Simulation summary

β-Si₃N₄ in P6₃/m, Mn_Si center, charge 0, spin 3/2, about Cs symmetry, nucleus: Si with 4 N at 1.73 to 1.75 Å, 3.1 Å from the atom with the most spin, mean of 2 alike
functional: HSE06
remark: the isotropic part lacks core polarization
principal ²⁹Si hyperfine value (smallest in size): -6.82 MHz
principal ²⁹Si hyperfine value (middle in size): -7.00 MHz
principal ²⁹Si hyperfine value (largest in size): -9.68 MHz

SnHf in P2₁3, r²SCAN geometry
functional: r2SCAN + Boltzmann transport with a constant mean free path
remark: this method missed its lab check; the lattice has imaginary phonons at 295 K in one or more functionals
apparent carrier density from the size of the mean Hall coefficient at 295 K: 3.20 ×10²² cm⁻³
Hall mobility at 295 K per nm of mean free path: 1.25 cm²/(V s)

decomposition of surface-bound CH₂C(CH₂)CH₂O to surface-bound CH₂C(CH)CH₂O and hydrogen adatom on Ru(10-15)
functional: harmonic transition-state theory on rev-vdW-DF2
remark: this method missed its lab check on barriers
log10 of the forward rate constant in s⁻¹ (200 °C): 7.9
log10 of the forward rate constant in s⁻¹ (300 °C): 8.8
log10 of the forward rate constant in s⁻¹ (400 °C): 9.4
log10 of the backward rate constant in s⁻¹ (300 °C, per site at unit coverages): 6.8

Al_Ti at the 90° head-to-tail (101) DW in tetragonal PbTiO₃, DW area 89 Å² per defect, defect charge state -1, frac. coords. (0.5, 0.5, 0.5) in the nonpolar parent cell
functional: LDA on r2SCAN+rVV10 geometries
remark: not checked against measurements; the periodic cell distorts the wall's potential step; uncorrected for its images' field, which can attract the wall
binding energy to the wall (positive if they attract): 0.116 eV
size of its energy difference between the two domains: 0.006 eV

HF₂⁻-mediated Si–O bond scission in the SiO₂ model cluster SiF₃-OSiH₃ in water, associative attack at 1 molar etchant, with 3 more water molecules included explicitly
functional: ωB97M-V/C-PCM//B3LYP-D4
remark: this method missed its lab check
Gibbs energy of the reactant complex relative to the separated reactants (25 °C): 28.1 kJ/mol
Gibbs energy of the first intermediate relative to the separated reactants (adduct, 25 °C): -19.8 kJ/mol
Gibbs energy of the second transition state relative to the separated reactants (Si-F forms and 2 H transfers, 25 °C): 1.0 kJ/mol
Gibbs energy of the second intermediate relative to the separated reactants (adduct, 25 °C): -21.9 kJ/mol
Gibbs energy of the third intermediate relative to the separated reactants (adduct, 25 °C): -37.0 kJ/mol
Gibbs energy of the fourth transition state relative to the separated reactants (Si-O breaks, 25 °C): -12.0 kJ/mol

SiI₂ loss from the ring (cyclo[CH(SiI₂)CHCHCHCH]* → (Cp)* + SiI₂*) on the Si-terminated (011) face of PtSi with axes b < a < c
functional: harmonic transition-state theory on rev-vdW-DF2
remark: this method missed its lab check on barriers
log10 of the forward rate constant in s⁻¹ (200 °C): 2.4
log10 of the forward rate constant in s⁻¹ (300 °C): 4.4
log10 of the forward rate constant in s⁻¹ (400 °C): 5.8
log10 of the backward rate constant in s⁻¹ (300 °C, per site at unit coverages): 8.2

a-InGaZnO (In:Ga:Zn = 2:1:2), O atom (bonded to 2 In and 2 Zn; 3.64 Å from the defect) at an O vacancy (charge +2; the missing O was bonded to 2 In and 1 Zn; nearest metals In at 2.1 Å, In at 2.4 Å, Zn at 2.7 Å, Ga at 3.1 Å and Zn at 3.4 Å)
functional: HSE06 on r2SCAN geometries
remark: such values missed their lab check; a learned potential made the glass; the sign means little, as η is near 1
quadrupole coupling C_Q of ¹⁷O: 2.86 MHz

a-InGaZnO (In:Ga:Zn = 5:1:6), Zn atom (bonded to 4 O; 2.48 Å from the defect) at interstitial H (charge +1; as a hydroxyl; nearest metals Zn at 2.5 Å, In at 2.5 Å, Ga at 2.6 Å, Zn at 2.7 Å and Zn at 3.0 Å)
functional: HSE06 on r2SCAN geometries
remark: such values missed their lab check; a learned potential made the glass; includes a lasting rearrangement of the glass
quadrupole coupling C_Q of ⁶⁷Zn: 24.5 MHz

amorphous InGaZnO4, O atom (bonded to 3 In and 1 Zn at 1.93 to 2.18 Å), defect-free, quenched sample 8
functional: r2SCAN with semicore states
remark: such values missed their lab check; a learned potential made the glass
quadrupole coupling C_Q of ¹⁷O: 1.49 MHz

low-cristobalite SiO₂(101) with 4.9 single silanol groups per square nanometre, reaction O-SiH2(NHtBu)* + NH3 → O-SiH2(NH2)* + tBuNH2 (co-reactant's ligand exchange; following O-H* + SiH2(NHtBu)2 → O-SiH2(NHtBu)* + tBuNH2; the grafted Si is bonded to one O of the surface), 1.63 nm² supercell
functional: rev-vdW-DF2//r2SCAN+rVV10
remark: r2SCAN+rVV10 missed its lab check on barriers; a higher saddle may lie on the way; a lower path may exist
activation barrier (from the adsorbed state): 0.87 eV
transition-state energy (relative to the separated reactants): 0.22 eV
overall barrier (largest rise from any state to a later one, desorption included): 1.07 eV

4-layer stack of BN in Ab Bc Ca Ac stacking, registry given bottom first, anions in caps
functional: rev-vdW-DF2
remark: not checked against measurements
mean electrostatic potential at layer 2's atoms minus layer 1's (from the bottom): 162.7 mV
mean electrostatic potential at layer 3's atoms minus layer 2's (from the bottom): 139.2 mV
mean electrostatic potential at layer 4's atoms minus layer 3's (from the bottom): -24.0 mV

monoclinic (P21/c) ZrO2 with Mg on 3.12% of the cation sites and compensating vacancies on 1.56% of the O sites, clamped to the polar phase's (001) plane at +2% biaxial strain, in its own lowest orientation, one quasi-random Zr31MgO63 cell
functional: r2SCAN+rVV10
remark: not checked against measurements
energy relative to the polar Pca21 film: -64.5 meV per formula unit

the gas-phase ion-pair formation e⁻ + AlH3(NHMe2) → AlH3⁻ + HNMe2⁺ + e⁻
functional: ωB97M-V//ωB97X-D3(BJ)
remark: not checked against measurements
thermochemical threshold energy at 0 K: 9.28 eV

boron-doped wurtzite AlN (25% of cation sites) with dopants filling consecutive basal planes in turn, σ = 0, Al₃₆B₁₂N₄₈ supercell
functional: r2SCAN+rVV10
longitudinal sound speed along c at open circuit: 11.86 km/s

C in Fd-3m, Cu_C center, charge state +1, S = 1, approximately C_3v symmetry
functional: DD-PBE0 on HSE06 geometries
net spin on all the C atoms: 1.60 electrons
net spin on all the Cu atoms: 0.40 electrons

amorphous SiBCN with 8% H (modelled as Si28B24N54C8H10), one N2 molecule, at one cell's lowest site, centred 3.09 Å from the nearest atom of the undisturbed glass, closest contact N to H 2.66 Å, at rest
functional: r2SCAN+rVV10
remark: the glass is a bond-switching model; bonds of the glass change; for the intact gas, which may also react with the glass; counted from a lower form of the glass
Bader charge of the molecule: -0.04 e
bond length in the molecule: 1.113 Å
largest displacement of an atom of the glass: 0.76 Å
strain energy of the glass: 0.01 eV

the reaction MoHCp2* → MoH(Cp)* + (Cp)* on Mo(321)
functional: harmonic transition-state theory on optB88-vdW//rev-vdW-DF2
remark: the same calculation in rev-vdW-DF2 missed its lab check on barriers
log10 of the forward rate constant in s⁻¹ (200 °C): 10.9
log10 of the forward rate constant in s⁻¹ (300 °C): 11.2
log10 of the forward rate constant in s⁻¹ (400 °C): 11.5
log10 of the backward rate constant in s⁻¹ (300 °C, per site at unit coverages): 5.3

gas-phase reaction AlH2I → AlI + H2
functional: rev-vdW-DF2//PBE0-D3(BJ)
remark: the same calculation in ωB97M-V missed its lab check on main-group barriers
activation enthalpy at 298 K (one step): 260.9 kJ/mol

process SiHF₂Cl(g) + e⁻ → SiHF₂(g) + Cl⁺(g) + 2e⁻
functional: r2SCAN-D4//ωB97X-D3(BJ)
remark: not checked against measurements
thermochemical threshold energy at 0 K: 17.94 eV

gaseous Ta(NtBu)(NH2)3, name: triamido(tert-butylimido)tantalum
functional: ωB97X-D3(BJ)
shortest Ta-N distance (center to ligand): 1.764 Å
longest Ta-N distance (center to ligand): 2.006 Å
smallest N-Ta-N angle: 108 degrees
largest N-Ta-N angle: 111 degrees

acetylacetone (enol) adsorbed on Si0.5Ge0.5(100)-(2×1), with one Cl on each dimer atom, coverage 0.82 per nm², intact
functional: r2SCAN+rVV10
remark: not checked against measurements; one random arrangement of the alloy
adsorption energy (negative if bound): -0.40 eV

pair of neutral Zn and Y atoms in vacuum, most stable electronic state found within the spin-unrestricted approach
functional: scalar-relativistic MP2
remark: unlike r2SCAN's
net number of unpaired spins (0.6 Å apart): 3
net number of unpaired spins (1.1 Å apart): 1
net number of unpaired spins (1.2 Å apart): 1
net number of unpaired spins (1.3 Å apart): 1
net number of unpaired spins (1.4 Å apart): 1
net number of unpaired spins (1.5 Å apart): 1

gadolinium-doped wurtzite GaN (50% of cation sites), zero external stress, random alloy modelled by one Ga₂₄Gd₂₄N₄₈ SQS
functional: PBEsol
remark: not checked against measurements
electromechanical coupling kt²: 16.0 %

the transition state of the gas-phase oxidative addition CoCp(CO) + H2 → CoH2Cp(CO), singlet path, step 2 of 2
functional: ωB97X-D3(BJ)
magnitude of the imaginary frequency: 638 cm-1
total Hirshfeld charge on the first reactant's atoms: 0.03 e